First-principles data

optB88-vdW//rev-vdW-DF2 predicts that the reaction C6H6* → cyclo[CCHCHCHCHCH]* + H* on Si-terminated Mo3Si(110) precovered with 17.7 Si per nm² (1.35 nm² cell) (remark: not checked against measurements; the surface itself rearranges; the layer rearranges into a lower form than its reference; the search may have missed a lower arrangement of the layer) has a ΔE_rxn (species adsorbed separately) of -0.02 eV.
transition-state theory on ωB97M-V//r²SCAN+rVV10 predicts that the reaction O-H* + InMe3 → O-InMe2* + CH4 (first ligand exchange) on hydroxylated monoclinic ZrO2 (-111) with terminal OH, bridging OH and H2O densities of 2.3, 2.3 and 2.3 nm⁻² respectively (1.33 nm² cell) (remark: r2SCAN+rVV10 missed its lab check on barriers; other bonds change too) has a common logarithm of the rate constant in s⁻¹ for the adsorbed reactant to cross the barrier at 100 °C of 4.0, a common logarithm of the rate constant in s⁻¹ for the adsorbed reactant to cross the barrier at 200 °C of 5.9, a common logarithm of the rate constant in s⁻¹ for the adsorbed reactant to cross the barrier at 300 °C of 7.2 and a common logarithm of the rate constant in s⁻¹ for the adsorbed reactant to cross the barrier at 400 °C of 8.1.
HSE06//r²SCAN+rVV10 predicts that the removal of one surface atom as SiBr3(g) on initially unpassivated, dimerized silicon (100) in the buckled p(2×2) structure, after taking up 6.8 HBr per nm² by adsorption (1.18 nm² cell) (remark: not checked against measurements; a rebuilt layer, which a real surface needn't reach; an upper bound) has a removal energy at the easiest site found, with any ligands taken from the surface of 2.46 eV.
RPBE on r²SCAN geometries predicts that Ga dissolved in C1 W2 (P-31m, #162) (rich limits set by the pure elements or spontaneous vacancies, ignoring other compounds) (remark: the same calculation in r2SCAN missed its lab check) has an activation energy for W-vacancy-mediated diffusion at equilibrium under W-rich conditions, referenced to the most stable site of 3.78 eV and an activation energy for W-vacancy-mediated diffusion at equilibrium under C-rich conditions, referenced to the most stable site of 3.73 eV.
HSE06 on r²SCAN geometries gives an O atom (bonded to 4 In; 2.78 Å from the defect) at an O vacancy holding one H (charge +1; as H on metal; the missing O was bonded to 3 In and 1 Zn; nearest metals In at 2.1 Å, In at 2.2 Å, In at 2.6 Å, Zn at 3.3 Å and In at 3.4 Å) in a-In-Zn-O (cation ratio In:Zn = 5:1) (remark: such values missed their lab check; a learned potential made the glass) a C_Q(¹⁷O) of -2.51 MHz.
r²SCAN+rVV10 predicts that a free-standing (211) slab of antipolar orthorhombic (Pbca) Hf0.5Zr0.5O2 with 5 cation layers (indexed on a 10.0 × 5.2 × 5.1 Å cell, Hf and Zr in alternate planes, at +3% biaxial strain, bare) (remark: not checked against measurements) has an energy of the equally strained parent crystal relative to the unstrained bulk monoclinic (P21/c) phase of 92.8 meV per cation.
ωB97M-V//ωB97X-D3(BJ) predicts that the product-side complex on the gas-phase ligand-exchange pathway from IrCl3 + SiH(CH3)3 to IrHCl2 + SiCl(CH3)3 (triplet) (remark: not checked against measurements; strong spin-orbit coupling is left out) has a ΔH_298 with respect to the isolated reactants of -182.8 kJ/mol.
DFT (r2SCAN) gives a H interstitial defect complexed with Nb replacing Hf in monoclinic HfO2 (in its lowest form at each charge) (remark: not checked against measurements) a (0/-1) charge transition level above the VBM of 3.59 eV, a pressure derivative of the (0/-1) level position above the valence-band maximum of 24 meV/GPa and a d[E_C − ε(0/-1)]/dP of -18 meV/GPa.
PBE0-D3(BJ)//ωB97X-D3(BJ) predicts that the gas-phase ligand exchange Ir(Me-amd)(CO)2 + Zn(C2H5)2 → Ir(C2H5)(CO)2 + Zn(Me-amd)(C2H5) (Me-amd: N,N'-dimethylacetamidinate) (remark: not checked against measurements) has a ΔH_rxn at 298 K of 53.8 kJ/mol.
PBEsol ΔSCF on r²SCAN+rVV10 geometries gives an F atom (bonded to C, and to Ti of the surface; one of 2 alike) of intact adsorbed CF2 on bare C54-TiSi2(001) (coverage 0.64 per nm²) (remark: not checked against measurements; the thin slab distorts; the surface is metastable, as it has a lower form; at best metastable, as a reacted form is lower) a ΔBE(F 1s) vs. F bonded to C in CF2(g) (adsorbate-free surface work function Φ added) of -5.56 eV.
RPBE//rev-vdW-DF2 gives the reaction TiCpCl2* → TiCpCl* + Cl* on Si-terminated TiSi(210) (axes b < c < a) a forward activation barrier from the adsorbed reactant of 0.37 eV.
DD-PBE0 on HSE06 geometries predicts that Y replacing Ge in tetragonal GeO2 (charge 0, spin 1/2, about Cs symmetry, nucleus: Y with 8 O at 2.05 to 3.02 Å, part of the defect, 2.3 Å from the atom with the most spin) has a spin density integrated over the atom's Voronoi cell of -0.005 electrons.